Crystal & Symmetry & Case & Method & Third-order force as a percentage of the second-order force for classical thermal displacements & Four-phonon percentage of the total scattering rate of heat-carrying phonons & Tunnelling contribution as a percentage of thermal conductivity \\
\hline
Y3Ga5O12 & Ia-3d & at 600 K & DFT (r2SCAN) & 21 & 5 & 26 \\